Simulation summary

Task: estimate the DFT (LDA) result for AgGa3As2S2 (P-4m2) (remark: doubtful: the gap is so narrow that the bands may be crossed or inverted).
Answer: calculated band-gap energy 0.0 eV

Q: What does DFT-r2SCAN give for MgZn2Nb (P4/mmm)?
A: The calculated band-gap energy is 0.0 eV.

Task: estimate the PBEsol0 result for GaKSi (P-6m2).
Answer: calculated band-gap energy 1.1 eV

Task: estimate the DFT-PBEsol result for PbZrCaO5 (P-1).
Answer: calculated band-gap energy 1.5 eV